Computed values

| Formula | Case | Functional | Remark | Result |
|---|---|---|---|---|
| Pt(001)/PbTiO3(001)/SrRuO3(001) capacitor, listed top to bottom, with SrO-ended SrRuO3 and tetragonal P4mm PbTiO3, in short circuit | 17 cation planes thick, ending in TiO2, cubic perovskite SrRuO3 and fcc Pt strained to fit the film, abrupt single-domain model, polarized away from the top interface, reached by spontaneous reversal from the opposite polarity | PBEsol on r2SCAN+rVV10 geometries | not checked against measurements; carriers spilled into the film in r2SCAN+rVV10, so barriers and fields reflect a pinned band edge, not the interface | E_z in the film (+z along the out-of-plane polarization) -2.7 MV/cm |
| amorphous In-Zn-O with In:Zn = 1:1 | H atom (neighbours In at 1.83 Å (which has 5 O), In at 1.85 Å (5 O); nearest O at 2.37 and 2.57 Å) at interstitial H (charge -1; as H on metal; nearest metals In at 1.8 Å, In at 1.9 Å, Zn at 2.9 Å, Zn at 3.0 Å and Zn at 3.2 Å) | HSE06 on r2SCAN geometries | such values missed their lab check, which had only other elements; a learned potential made the glass; usually not the lowest form at this charge | ²H quadrupole coupling constant C_Q 0.082 MHz; quadrupolar asymmetry 0.07 |
| cleavage of the Si–Si bond in the Si cluster model Si(SiH3)(OH)2-SiH3 by aqueous HF2⁻ | 4 further explicit waters, etchant at 1 mol/L, associative path | LC-ωPBE-D3(BJ)/SMD//B3LYP-D4 | this method missed its lab check | largest free energy barrier at 25 °C measured from the reactants or any preceding minimum 67.4 kJ/mol; log10 of the pseudo-first-order Eyring rate constant per bond in s⁻¹ at 25 °C and 1 mol/L etchant 1.0 |
| clean MgO(100) surface | ordered monolayer of the carboxylic acid C9H18O2 (R-COOH → RCOO* + H*, R = octyl, H* on a surface anion), 3.79 molecules per nm², 1 per cell | optB88-vdW on rev-vdW-DF2 geometries | this kind of calculation missed its lab check; such changes were mostly too negative | work function change upon coating (vacuum level shift, no band bending) 0.89 eV |